Calculated properties

Q: What does rev-vdW-DF2 give for As in place of one Ru atom 4.4 Å below the Ru(10-11) surface?
A: The perpendicular height of arsenic measured from the outermost atoms of the clean surface is -4.38 Å, the Δr(As) relative to the lattice site is 0.02 Å, the closest arsenic–ruthenium contact distance is 2.66 Å, the net charge on arsenic (Bader partitioning) is -0.04 e and the largest shift in a host atom's position is 0.05 Å.